Calculated properties

| formula | system | functional | remark | result |
|---|---|---|---|---|
| amorphous InGaZnO4 (cooled at 270 K/ps) | O atom (of a hydroxyl; neighbours Zn at 2.06 Å (which has 4 O), In at 2.11 Å (5 O), Zn at 2.26 Å (5 O); H at 0.978 Å; 0.98 Å from the defect) at interstitial H (charge +1; as a hydroxyl; nearest metals Zn at 2.2 Å, Ga at 2.4 Å, Zn at 2.6 Å, Zn at 2.7 Å and In at 2.7 Å) | r2SCAN meta-GGA | not checked against measurements; a learned potential made the glass; without the cell's charged background, about 0.2 eV higher per unit of positive charge; with the core hole its sign may differ | initial-state oxygen 1s core-electron binding energy minus its mean value in the film without defects 0.66 eV; initial-state O 1s core-level shift (CLS) from the same atom's binding energy in the pristine structure 0.81 eV |
| non-polar orthorhombic Pbcn polymorph of HfO₂ with 3.12 cat.% Si and uncompensated vacancies on 1.56% of O sites | stress-free, one quasi-random Hf31SiO63 cell | GGA-PBEsol | not checked against measurements | calculated band-gap energy (counting any defect levels) 2.24 eV |